{"formula": "Ta2WN5", "sg": "C2/m", "xc": "r2SCAN", "rigidity modulus [GPa]": 97, "E-modulus [GPa]": 257}
{"formula": "Cd2Al2O5", "sg": "Ima2", "case": "(010) face", "xc": "r2SCAN", "ionisation energy [eV]": 6.17}